Calculated properties

1. Ta(110) with 7.3 F/nm² on the terrace, etch step *TaF3 + *F → TaF4(g) (the Ta is an adatom, and takes F from the terrace), 1.23 nm² supercell: r2SCAN+rVV10 (remark: not checked against measurements) energy change of the surface reaction up to the adsorbed products, without desorption -0.13 eV, E(adsorbed product, lowest form found) − E(reactant state) -0.99 eV
2. reaction Ir(C2H4)(Cp)* → Ir(Cp)* + C2H4* on Ir(100): rev-vdW-DF2 (remark: this method puts whole depositions too far uphill; an adsorbate's ring lies on the surface, and has nearly left its metal) reaction energy with each species adsorbed separately -0.28 eV
3. dissociation of adsorbed AlH(CH3)2 into adsorbed Al(CH3)2 and H on the Cl-covered, Al-terminated RuAl(100) surface (5.6 Cl nm⁻²), supercell area of 1.07 nm²: optB88-vdW//rev-vdW-DF2 (remark: this method puts whole depositions too far uphill; the search may have missed a lower arrangement of the layer) reaction energy with each species adsorbed separately -0.01 eV
4. formation of SiOCH(CH3)2* and an adsorbed iodine atom from SiIOCH(CH3)2* on silicon-terminated C49-type TiSi2(021) (Miller indices for a < c < b): rev-vdW-DF2 (remark: not checked against measurements) reaction energy with each species adsorbed separately -0.76 eV
5. bare bixbyite-type In2O3(111), ligand transfer O* + NbF5 → O-NbF4* + F*, which hands F to a top In atom (originally bonded to 5 O), 1.78 nm² supercell: ωB97M-V//r2SCAN+rVV10 (remark: not checked against measurements; a halogen has also taken the site of a surface O) reaction energy relative to the separated reactants, at the most favorable site found -2.22 eV
6. InGaZnO4 (amorphous), reaction Zn-O + NH3 → Zn-NH2 + H-O of one molecule with one Zn-O bond, one typical site, d(Zn–O) = 2.01 Å, ∠Zn–O–X = 107°, 118° and 127° to this bond, attacked Zn coordination 4 O, leaving O coordination 2 Zn + 2 In: r2SCAN on r2SCAN+rVV10 geometries (remark: the same calculation in r2SCAN+rVV10 missed its lab check on reaction energies; a learned potential made the glass; other bonds change too; the search is unsure in glasses with a metal; the molecule falls apart with next to no barrier) product-state energy with the free molecule plus empty glass as the zero of energy (negative = more stable) 1.69 eV
7. dissociation step *Pt(CH3)F5 → *PtF5 + *CH3 on the (111) facet of Pt: RPBE//rev-vdW-DF2 (remark: this method puts whole depositions too far uphill) reaction energy with each species adsorbed separately 0.43 eV
8. reaction ZrCp2Cl2* + SiH3* → ZrCp2Cl* + SiH3Cl* on Si-terminated ZrSi2(021) (axes c < a < b): optB88-vdW//rev-vdW-DF2 (remark: this method puts whole depositions too far uphill) reaction energy with each species adsorbed separately 1.21 eV